DFT results

With vdW-DF2, we obtain for Sr₂Pd₂GeSi [P4mm, No. 99] a mean density of states in a window of roughly ±0.2 eV centred on E_F of 0.729 states/eV per atom.
With DFT (LDA), we obtain for RbOsOBr₄ [C2/m, No. 12] (in the KOsOBr₄ lattice) (remark: doubtful: the average over energy may be far from the value at the Fermi level itself, and can even change the other way) a mean density of states in a window of roughly ±0.2 eV centred on E_F of 0.943 states/eV per atom.
Calculations on AlB4NP4 [R3m] (at 10 GPa) with GFN1-xTB (tight binding) yield a mean density of states in a window of roughly ±0.2 eV centred on E_F of 0.334 states/eV per atom.
With vdW-DF2, we obtain for Ba₂Sr₂LiZn [Amm2, No. 38] (in the Ba₂Ca₂LiZn lattice) a mean density of states in a window of roughly ±0.2 eV centred on E_F of 1.068 states/eV per atom.
Calculations on In3Ag2Co2Sb3 [P3m1] (-1.2% uniaxial strain along [1-100]) with DFT-r2SCAN yield a mean density of states in a window of roughly ±0.2 eV centred on E_F of 0.497 states/eV per atom, an energy relative to the unstrained structure of 0.567 meV/atom and a uniaxial stress σ (positive in tension) of -0.729 GPa.
Calculations on Fe₆Al₂O [Fm3̄m, No. 225] with DFT-r2SCAN yield a mean density of states in a window of roughly ±0.2 eV centred on E_F of 0.851 states/eV per atom, a spin polarization P close to the Fermi level of -49.09 % and a maximum local spin moment of 2.771 μB.
With DFT-HSE06, we obtain for Hf₃NiRh₂ [P4/mmm, No. 123] a mean density of states in a window of roughly ±0.2 eV centred on E_F of 0.494 states/eV per atom.
Calculations on Pt2Cu2Mn [R-3m] (on the lattice of Pt2Cu2Al) with HISS yield a mean density of states in a window of roughly ±0.2 eV centred on E_F of 0.444 states/eV per atom, a spin polarization P close to the Fermi level of -27.50 % and a maximum local spin moment of 4.254 μB.
Calculations on Au₅Zn₃ [P4/mmm, No. 123] (biaxially strained by +1.5% in the (001) plane) with DFT-HSE06 yield a mean density of states in a window of roughly ±0.2 eV centred on E_F of 0.198 states/eV per atom.
With DFT-r2SCAN, we obtain for Y3IrAl3SnGe [P-6] (+1.5% uniaxial strain along [11-20]) a mean density of states in a window of roughly ±0.2 eV centred on E_F of 0.254 states/eV per atom, an energy relative to the unstrained structure of 1.710 meV/atom and a uniaxial stress σ (positive in tension) of 1.784 GPa.
Calculations on Y₃Ir₂AgIn₃ [P6̄2m, No. 189] (pressure: 8 GPa) with EV93 yield a mean density of states in a window of roughly ±0.2 eV centred on E_F of 0.611 states/eV per atom.
Calculations on Co6BPb2 [P-62m] with MVS yield a mean density of states in a window of roughly ±0.2 eV centred on E_F of 1.262 states/eV per atom, a spin polarization P close to the Fermi level of -80.81 % and a maximum local spin moment of 1.503 μB.
Calculations on AgCu2Al [Pm] (+2.4% uniaxial strain along [010]) with DFT-r2SCAN yield a mean density of states in a window of roughly ±0.2 eV centred on E_F of 0.261 states/eV per atom and a uniaxial stress σ (positive in tension) of 0.977 GPa.
Calculations on CaWF₆ [Fm3̄m, No. 225] with MS1 yield a mean density of states in a window of roughly ±0.2 eV centred on E_F of 1.889 states/eV per atom.
Calculations on Nb₄Re [I4/m, No. 87] with WC yield a mean density of states in a window of roughly ±0.2 eV centred on E_F of 0.825 states/eV per atom.
With DFT-HSE06, we obtain for PdAuSn₆ [R3̄, No. 148] a mean density of states in a window of roughly ±0.2 eV centred on E_F of 0.314 states/eV per atom.
Calculations on Ni₂CoAl₃ [P4/mmm, No. 123] with OFR2 yield a mean density of states in a window of roughly ±0.2 eV centred on E_F of 0.490 states/eV per atom.
Calculations on GaAlNBi [Pmn2₁, No. 31] (biaxially strained by +2.4% in the (010) plane) with DFT (LDA) yield a mean density of states in a window of roughly ±0.2 eV centred on E_F of 0.307 states/eV per atom.
Calculations on Ge3SSe3Te2 [P3m1] (-3.6% biaxial strain in the (0001) plane) with DFT (LDA) yield a mean density of states in a window of roughly ±0.2 eV centred on E_F of 0.485 states/eV per atom.
With DFT-r2SCAN, we obtain for Fe₃Ni [Immm, No. 71] (pressure: 2 GPa) a mean density of states in a window of roughly ±0.2 eV centred on E_F of 0.778 states/eV per atom, a Fermi velocity averaged over the Fermi surface of 3.392 10⁵ m/s, a spin polarization P close to the Fermi level of -65.46 % and a maximum local spin moment of 2.887 μB.
With PBEsol+SOC, we obtain for MgTaCo₄Ga₂ [P4/mmm, No. 123] a mean density of states in a window of roughly ±0.2 eV centred on E_F of 0.628 states/eV per atom, a maximum local spin moment of 0.308 μB and a highest atom-resolved orbital moment m_L in absolute value of 0.014 μB.
Calculations on Mn₅In [Cmmm, No. 65] with BEEF-vdW (remark: doubtful) yield a mean density of states in a window of roughly ±0.2 eV centred on E_F of 0.989 states/eV per atom, a spin polarization P close to the Fermi level of -2.26 % and a maximum local spin moment of 3.088 μB.
Calculations on V₂IrNi₂Si₄ [P3m1, No. 156] with DFT-r2SCAN yield a mean density of states in a window of roughly ±0.2 eV centred on E_F of 0.379 states/eV per atom, a spin polarization P close to the Fermi level of 22.01 % and a maximum local spin moment of 1.003 μB.
With vdW-DF2, we obtain for Co2CuIn2 [I4/mmm] (+1.2% uniaxial strain along [100]) a mean density of states in a window of roughly ±0.2 eV centred on E_F of 0.922 states/eV per atom, a spin polarization P close to the Fermi level of -61.54 % and a maximum local spin moment of 1.385 μB.
With DFT-r2SCAN, we obtain for Ta₃Ga₄ [Immm, No. 71] a mean density of states in a window of roughly ±0.2 eV centred on E_F of 0.451 states/eV per atom.
Calculations on fluorite-type PtSn₂ [Fm3̄m, No. 225] (biaxially strained by +0.75% in the (111) plane) with DFT-PBEsol yield a mean density of states in a window of roughly ±0.2 eV centred on E_F of 0.352 states/eV per atom, a Fermi velocity averaged over the Fermi surface of 8.721 10⁵ m/s, an energy relative to the unstrained structure of 1.059 meV/atom and an average in-plane stress (σ_xx + σ_yy)/2 (tensile > 0) of 1.046 GPa.
Calculations on EuMg₂Au₂ [I4/mmm, No. 139] with PBEsol+U+SOC yield a mean density of states in a window of roughly ±0.2 eV centred on E_F of 0.484 states/eV per atom, a maximum local spin moment of 6.712 μB and a highest atom-resolved orbital moment m_L in absolute value of 0.044 μB.
With WC, we obtain for Sc4PtNi2Sn [R-3m] a mean density of states in a window of roughly ±0.2 eV centred on E_F of 0.725 states/eV per atom.
Calculations on LaZn₂ [Imma, No. 74] (biaxially strained by +0.75% in the (010) plane) with DFT-PBEsol yield a mean density of states in a window of roughly ±0.2 eV centred on E_F of 0.815 states/eV per atom, an energy relative to the unstrained structure of 0.205 meV/atom and an average in-plane stress (σ_xx + σ_yy)/2 (tensile > 0) of 0.620 GPa.
Calculations on Sr₂IrPt₃In₄ [P4̄m2, No. 115] (pressure: 1.5 GPa) with DFT (LDA) yield a mean density of states in a window of roughly ±0.2 eV centred on E_F of 0.492 states/eV per atom.
Calculations on Ti₂PdAuGa₄ [Amm2, No. 38] with MGGAC yield a mean density of states in a window of roughly ±0.2 eV centred on E_F of 0.663 states/eV per atom.
With DFT (LDA), we obtain for purple plague (AuAl2) [Fm-3m] (-1% uniaxial strain along [110]) a mean density of states in a window of roughly ±0.2 eV centred on E_F of 0.293 states/eV per atom and a Fermi velocity averaged over the Fermi surface of 11.30 10⁵ m/s.